According to DD-RSH-CAM, a vanadium-for-Ge substitution in α-GeSe has a d_min(V–Se), q = 0 of 2.60 Å and an off-centre displacement of the V atom at charge 0 of 0.75 Å.